Computed values

interstitial H near the a-La$_2$O$_3$/a-SiO$_2$ interface (4.2 Å inside a-SiO$_2$ from interface 1, coordinated by 1 O (q = +1) or 1 Si (q = -1)) was studied in HSE06 hybrid DFT (remark: one site in one model; not converged with the cell's size; its depth differs with its charge; this method missed its lab check), where its transition level above valence band of amorphous La2O3 (+1/-1) equals 3.19 eV, its transition level below conduction band of amorphous La2O3 (+1/-1) equals 1.54 eV, its transition level above valence band of amorphous SiO2 (+1/-1) equals 5.20 eV and its transition level below conduction band of amorphous SiO2 (+1/-1) equals 2.28 eV.